a polar Pca2_1 Hf₀.₅Zr₀.₅O₂(001) slab between the O faces of two IrO₂(100) electrodes shorted together (8 cation planes thick, ordered alloy, rutile IrO2 strained to fit the film, abrupt single-domain model, polarization counted from cubic fluorite, with 1 O added for each outermost cation at its top interface) was studied in r2SCAN+rVV10 (remark: not checked against measurements), where its energy difference between the polarities (polarized up minus down) equals -0.92 J/m².